The band of the O-C stretch of CH3 bonded to O (mixed with the Si-O stretch of O bonded to C and Si; 3 modes per cell) at the reacting site after the step O-H* + Si(nPr)(OMe)3 → O-Si(OMe)3* + C3H8 on low-cristobalite SiO2(101) (single-silanol coverage: 4.9 nm⁻²) (lateral cell size 1.6 nm²) was studied in DFT-PBEsol (remark: the product may have lower forms), where its mean internuclear distance r of the bonds taking part in the stretch equals 1.433 Å.